magnesium hafnium nitride (MgHf<sub>3</sub>N<sub>4</sub>) [Pm-3m, No. 221] was studied in r²SCAN, from the Fermi surface, where its average plasma frequency equals 6.72 eV.

Within r²SCAN+rVV10, from the Fermi surface, Ba3O [P63/mcm] is found to have an average plasma frequency of 2.20 eV.

intermetallic YbPdSn<sub>2</sub> [Cmcm, No. 63] was studied in r²SCAN, from the Fermi surface, where its average plasma frequency equals 3.85 eV.

Within PBEsol, from the Fermi surface, ordered TiW<sub>1.5</sub>Mo<sub>2.5</sub>Re<sub>2</sub> [P4/mmm, No. 123] is found to have an average plasma frequency of 4.85 eV.

ordered CuIn<sub>1.5</sub>Al<sub>0.5</sub> [P4/nmm, No. 129] was studied in r²SCAN, from the Fermi surface, where its average plasma frequency equals 7.36 eV.

BiGe3O8 [Immm] was studied in r²SCAN, from the Fermi surface, where its average plasma frequency equals 2.48 eV.

Cs2RbBaBi4O12 [P4/mmm] was studied in r²SCAN+rVV10, from the Fermi surface, where its average plasma frequency equals 2.59 eV.

Within r²SCAN+rVV10, from the Fermi surface, Sr2AuTe [Cmcm] is found to have an average plasma frequency of 2.89 eV.

Zr2GaN [P63/mmc] was studied in r²SCAN, from the Fermi surface, where its average plasma frequency equals 3.93 eV.

magnesium indium nitride (MgIn<sub>4</sub>N<sub>5</sub>) [I-4, No. 82] was studied in r²SCAN+rVV10, from the Fermi surface, where its average plasma frequency equals 2.64 eV.

aluminum silicide (Al<sub>5</sub>Si<sub>3</sub>) [Pmma, No. 51] was studied in r²SCAN, from the Fermi surface, where its average plasma frequency equals 5.90 eV.

Within r²SCAN, from the Fermi surface, 6R-CaGe<sub>2</sub> [R-3m, No. 166] is found to have an average plasma frequency of 1.47 eV.

Within r²SCAN, from the Fermi surface, Cu<sub>3</sub>Se<sub>2</sub>S<sub>2</sub> [I2<sub>1</sub>3, No. 199] is found to have an average plasma frequency of 1.31 eV.

Within r²SCAN+rVV10, from the Fermi surface, terbium zirconium sulfide (Tb<sub>3</sub>ZrS<sub>6</sub>) [Pnnm, No. 58] is found to have an average plasma frequency of 1.94 eV.

TaGe2 [P6222] was studied in r²SCAN, from the Fermi surface, where its average plasma frequency equals 3.84 eV.

Within r²SCAN, from the Fermi surface, Ta2Pb2CS2 [R-3m] is found to have an average plasma frequency of 4.99 eV.